{"formula": "LaYMn2Al6", "sg": "Fm-3m", "xc": "hybrid DFT (HSE06)", "remark": "doubtful: it includes the strain energy of another functional's geometry", "energy relative to the composition-weighted average of LaMnAl3 and YMnAl3 in their Pm-3m forms [meV atom⁻¹]": 3.328}